Computed values

Calculations on Li on Al's site next to Ti on Al's site in wurtzite AlN [P63mc] (charge -2, spin 1/2, about Cs symmetry, nucleus: Al with 4 N at 1.86 to 1.92 Å, 3.26 Å from the atom with the most spin, mean of 2 alike) with PBEsol on HSE06 geometries yield an aluminum-27 nuclear quadrupole coupling eQV_zz/h of -3.68 MHz and a spin density integrated over the atom's Voronoi cell of 0.009 electrons.
Calculations on the ($\mathrm{Zr_{Al}}$ + $\mathrm{Cl_{O}}$) complex in α-alumina [R$\bar{3}$c] (charge 0, spin 1, about C1 symmetry, nucleus: Al with 6 O at 1.82 to 2.00 Å, 3.72 Å from the atom with the most spin) with DD-PBE0 on HSE06 geometries (remark: the ground state is unsure) yield an aluminum-27 nuclear quadrupole coupling eQV_zz/h of -3.95 MHz and a spin density integrated over the atom's Voronoi cell of 0.004 electrons.